Calculations on the gas-phase dissociative ionization e⁻ + RuH2Cl → RuH2⁺ (rearranged) + Cl + 2 e⁻ with r2SCAN-D4//ωB97X-D3(BJ) (remark: not checked against measurements; a species has a lower, rearranged form) yield a thermodynamic energy threshold E_thr at 0 K of 11.25 eV.
Calculations on the gas-phase ion-pair formation e⁻ + InMeBr2 → InBr2⁻ + CH3⁺ + e⁻ with r2SCAN-D4//ωB97X-D3(BJ) (remark: not checked against measurements) yield a thermodynamic energy threshold E_thr at 0 K of 9.29 eV.
With ωB97M-V//ωB97X-D3(BJ), we obtain for the gas-phase dissociative ionization e⁻ + ZnEtPh → ZnPh⁺ + C2H5 + 2 e⁻ (remark: not checked against measurements) a thermodynamic energy threshold E_thr at 0 K of 9.98 eV.
With B2GP-PLYP-D3(BJ)//ωB97X-D3(BJ), we obtain for the gas-phase dissociative ionization e⁻ + BH2(vinyl) → BH(vinyl)⁺ + H + 2 e⁻ (remark: not checked against measurements) a thermodynamic energy threshold E_thr at 0 K of 11.24 eV.
With B2GP-PLYP-D3(BJ)//ωB97X-D3(BJ), we obtain for the gas-phase dissociative ionization e⁻ + HfPh(OMe)3 → Hf(OMe)3⁺ + Ph + 2 e⁻ (remark: not checked against measurements) a thermodynamic energy threshold E_thr at 0 K of 9.86 eV.
Calculations on the gas-phase dissociative electron attachment e⁻ + InH2(OSiMe3) → InH(OSiMe3)⁻ + H with ωB97M-V//ωB97X-D3(BJ) (remark: not checked against measurements) yield a thermodynamic energy threshold E_thr at 0 K of 0.91 eV.
With PBE0-D3(BJ)//ωB97X-D3(BJ), we obtain for the gas-phase electron-impact dissociative ionization B2(OH)4 + e⁻ → H⁺ + HOB(OH)B(O)OH + 2e⁻ (parent molecule: tetrahydroxydiboron) (remark: not checked against measurements) a thermodynamic energy threshold E_thr at 0 K of 17.97 eV.
With ωB97M-V//ωB97X-D3(BJ), we obtain for InCl2⁻ formation through loss of neutral AsH3 in DEA to gaseous InCl2(AsH3) (remark: not checked against measurements) a thermodynamic energy threshold E_thr at 0 K of -2.96 eV.
With PBE0-D3(BJ)//ωB97X-D3(BJ), we obtain for the gas-phase dissociative ionization e⁻ + MoO2(Me-amd)2 → MoO(Me-amd)2 + O⁺ + 2 e⁻ (Me-amd: N,N'-dimethylacetamidinato) (remark: not checked against measurements) a thermodynamic energy threshold E_thr at 0 K of 18.75 eV.
With r2SCAN-D4//ωB97X-D3(BJ), we obtain for the gas-phase dissociative electron attachment e⁻ + SnMeF3 → SnMeF2⁻ + F (remark: not checked against measurements) a thermodynamic energy threshold E_thr at 0 K of 2.07 eV.
Calculations on the gas-phase electron-impact dissociative ionization AlH3(CO) + e⁻ → H⁺ + AlH2(CO) + 2e⁻ with ωB97M-V//ωB97X-D3(BJ) (remark: not checked against measurements) yield a thermodynamic energy threshold E_thr at 0 K of 16.69 eV.
Calculations on the electron-impact fragmentation of Ir(OAc)3 gas into the positive ion Ir(OAc)2⁺ and the negative ion OAc⁻ with ωB97M-V//ωB97X-D3(BJ) (remark: not checked against measurements) yield a thermodynamic energy threshold E_thr at 0 K of 8.20 eV.